First-principles data

Within PBEsol, InCu3 (P63/mmc, #194) is found to have a crystallographic density D_x of 9.31 g/cm3, a ΔE vs. competing phases of 18 meV/atom and a D(E_F) of 0.33 per eV per atom. FeSc6Sb2 (P-62m, #189) was studied in r²SCAN, where its crystallographic density D_x equals 4.73 g/cm3, its ΔE vs. competing phases equals 19 meV/atom, its E_coh per atom equals 4.37 eV atom⁻¹ and its D(E_F) equals 0.65 per eV per atom. AlIn3Sb4 (P-43m, #215) was studied in r2SCAN+rVV10, where its crystallographic density D_x equals 5.37 g/cm3, its ΔE vs. competing phases equals 6 meV/atom and its E_coh per atom equals 3.06 eV atom⁻¹. HfZnTe (P4/nmm, #129) was studied in r²SCAN, where its crystallographic density D_x equals 8.70 g/cm3, its E_coh per atom equals 3.72 eV atom⁻¹ and its D(E_F) equals 0.436 per eV per atom.